First-principles data

HSE06+SOC run on junction between ZnS₀.₄₃₇₅Te₀.₅₆₂₅ and AlAs₀.₆₂₅Sb₀.₃₇₅, pseudomorphic on AlAs₀.₆₂₅Sb₀.₃₇₅(110) finished: valence-band edge of ZnS₀.₄₃₇₅Te₀.₅₆₂₅ above that of AlAs₀.₆₂₅Sb₀.₃₇₅ = -0.432 eV, theoretical energy gap of ZnS₀.₄₃₇₅Te₀.₅₆₂₅ = 1.86 eV, theoretical energy gap of AlAs₀.₆₂₅Sb₀.₃₇₅ = 1.57 eV
a dielectric-dependent hybrid+SOC run on junction between LaScO₃ and LaYO₃, pseudomorphic on PbZrO₃(001) finished: valence-band edge of LaScO₃ above that of LaYO₃ = 0.139 eV, theoretical energy gap of LaScO₃ = 6.04 eV, theoretical energy gap of LaYO₃ = 6.86 eV
a dielectric-dependent hybrid+SOC run on SrZr0.75Hf0.25O3/Ba0.5Ca0.5ZrO3 on Ca0.5Pb0.5HfO3(001) finished: valence-band edge of SrZr₀.₇₅Hf₀.₂₅O₃ above that of Ba₀.₅Ca₀.₅ZrO₃ = 0.0271 eV, theoretical energy gap of SrZr₀.₇₅Hf₀.₂₅O₃ = 6.01 eV, theoretical energy gap of Ba₀.₅Ca₀.₅ZrO₃ = 5.54 eV
a dielectric-dependent hybrid+SOC run on junction between β-Al₀.₂₅Ga₁.₇₅O₃ and β-Ga₂O₃, pseudomorphic on β-Al₀.₂₅Ga₁.₇₅O₃(001) (remark: this method failed a lab check: barrier for holes) finished: valence-band edge of β-Al₀.₂₅Ga₁.₇₅O₃ above that of β-Ga₂O₃ = -0.0134 eV
HSE06+SOC run on GaN/Al0.4375Ga0.5625N on GaN(0001) (remark: this method failed a lab check: barrier for holes) finished: valence-band edge of GaN above that of Al₀.₄₃₇₅Ga₀.₅₆₂₅N = 0.290 eV
a dielectric-dependent hybrid+SOC run on junction between SrSn₀.₅Ti₀.₅O₃ and SrSn₀.₂₅Ti₀.₇₅O₃, pseudomorphic on SrSn₀.₅Ti₀.₅O₃(001) finished: valence-band edge of SrSn₀.₅Ti₀.₅O₃ above that of SrSn₀.₂₅Ti₀.₇₅O₃ = -0.319 eV, theoretical energy gap of SrSn₀.₅Ti₀.₅O₃ = 5.25 eV, theoretical energy gap of SrSn₀.₂₅Ti₀.₇₅O₃ = 3.74 eV
HSE06+SOC run on junction between In₀.₂₅Ga₀.₇₅N and In₀.₃₁₂₅Al₀.₃₇₅Ga₀.₃₁₂₅N, pseudomorphic on In₀.₂₅Ga₀.₇₅N(101̄0) (remark: this method failed a lab check: barrier for holes) finished: valence-band edge of In₀.₂₅Ga₀.₇₅N above that of In₀.₃₁₂₅Al₀.₃₇₅Ga₀.₃₁₂₅N = 0.125 eV
HSE06+SOC run on junction between Ge and In₀.₅Ga₀.₅P, pseudomorphic on GaAs(110) finished: valence-band edge of Ge above that of In₀.₅Ga₀.₅P = 1.00 eV, theoretical energy gap of Ge = 0.711 eV, theoretical energy gap of In₀.₅Ga₀.₅P = 1.95 eV